crystal; space group; method; result
cubic NaMgAs; F4̄3m, no. 216; HSE06; calculated smallest valence-to-conduction band separation at the same k-point 1.74 eV
(SOCl2)2(Cl2); P-1; r2SCAN+D4; "density 2.02 g cm⁻³; energy relative to competing phases 12 meV atom⁻¹"
monoclinic ordered PbBr₁.₂₅Cl₀.₇₅; Pm, no. 6; r2SCAN+rVV10; "density 6.62 g cm⁻³; energy relative to competing phases 3 meV atom⁻¹; cohesive energy per atom 3.20 eV per atom"
KIO4; I41/a; PBE; magnetization M 0.00 μB/atom
tetragonal KAg₂NbSe₄; I4̄2m, no. 121; r2SCAN+rVV10; E_form -0.68 eV per atom
rhombohedral ZrNi₄B; R3m, no. 160; r2SCAN; E_form -0.43 eV per atom
rhombohedral Bi₂SnTe₄; R3̄m, no. 166; HSEsol; magnetization M 0.00 μB/atom
monoclinic ZnFe₃O₄; C2/c, no. 15; PBE+U; "largest atom-resolved magnetic moment 3.36 μB; magnetic polarization J 0.00 T; energy of the lowest non-ferromagnetic order relative to the ferromagnetic state -67 meV per magnetic atom"
cubic CaN₂ (calcium pernitride); Pa3̄, no. 205; r2SCAN+rVV10; "density 2.65 g cm⁻³; cohesive energy per atom 4.54 eV per atom"
tetragonal AuReO₄; I4₁/a, no. 88; r2SCAN; magnetization M 0.00 μB/atom
tetragonal CaTiN₂; I4̄2d, no. 122; HSEsol; magnetization M 0.00 μB/atom
PaNi2B2C; I4/mmm; r2SCAN; average volume per atom 10.8 A^3/atom
monoclinic LiCaC₂N; Cm, no. 8; PBEsol; density 2.32 g cm⁻³
HB3O5; Pca21; r2SCAN; average volume per atom 7.2 A^3/atom
orthorhombic NaAs; P2₁2₁2₁, no. 19; HSEsol; magnetization M 0.00 μB/atom
Ca3LaAs3; R3c; r2SCAN; E_form -1.51 eV per atom